First-principles data

- Sn vacancy in free-standing puckered monolayer SnSe: r²SCAN+rVV10 (remark: depends on the cell's size; one charge is never the lowest in HSE06 (negative U); such values missed their lab check) acceptor level (0/−) above Ev 0.34 eV, acceptor level (0/−) below Ec 1.05 eV, position of the 0/-1 defect transition level relative to E_vac -4.31 eV
- diamond cubic silicon (Fd-3m, cubic), pair made of substitutional N and a Si vacancy (NSi–VSi), net spin 1 μB at charge 0 and 0 μB at charge -1: r2SCAN meta-GGA (remark: the spin is unsure; this method missed its lab check) acceptor level (0/−) above Ev 0.57 eV, acceptor level (0/−) below Ec 0.20 eV
- intralayer Pt interstitial in free-standing monolayer 2H-WSe2: r²SCAN+rVV10 (remark: the same atoms are lower as another defect; such values missed their lab check) donor level (+/0) above Ev 0.02 eV, donor level (+/0) below Ec 1.68 eV, position of the +1/0 defect transition level relative to E_vac -5.32 eV, acceptor level (0/−) above Ev 1.57 eV, acceptor level (0/−) below Ec 0.13 eV, position of the 0/-1 defect transition level relative to E_vac -3.77 eV
- cubic strontium titanate, Zn substituting for Sr (ZnSr): HSE06 hybrid DFT (remark: the carriers may be the host's own; a charge may not be stable; the host's gap is unsure) transition level (2+/0) above Ev 0.82 eV, transition level (2+/0) below Ec 2.51 eV